Computed values

Formula	Symmetry	System	Functional	Remark	Result
tetragonal LaCoSi₃ (100) surface	I4mm	slab thickness = 8.3 Å	WC	doubtful: it includes the strain energy of another functional's geometry	E_surf 1.48 J/m^2
hexagonal TaCo₆Al	P6̄m2	neutral Ta-on-Co antisite (Ta_Co) (site 2 of 2), 24-site supercell	HSE06	-	density of states within about 0.4 eV of the Fermi energy 0.269 states/eV per atom; electron spin polarization in an energy window around EF -4.30 %; cell spin magnetic moment 22.05 μB; max. atomic spin moment ms 1.778 μB
tetragonal KNaLi₂S₂	P4mm	neutral K-on-Na antisite (K_Na), 24-site supercell	HISS	-	calculated largest energy gap near the Fermi level 4.392 eV; calculated energy gap between occupied and unoccupied states 4.392 eV
lime (CaO)	-	Bi-on-Ca substitution (Bi_Ca), 1 of 16 replaced	rVV10	doubtful: it includes the strain energy of another functional's geometry	substitutional energy 6.47 eV
α-P3N5	C2/c	O substituting for N (site 2 of 3), 1 in 20	BLYP	-	calculated energy gap between occupied and unoccupied states 0.993 eV
monoclinic Ti₅MoC₆ (010) surface	C2/m	slab thickness = 9.1 Å	PBEsol	-	density of states within about 0.2 eV of the Fermi energy 0.429 states/eV per atom
AlInGa4Te3S3	Cm	-	rev-vdW-DF2	doubtful	hole eff. mass (directional harmonic avg.) 0.330 m_0
monoclinic HgP₂ (112̄0) surface	Cm	slab thickness = 10.0 Å	MS-PBEl	-	work function 4.53 eV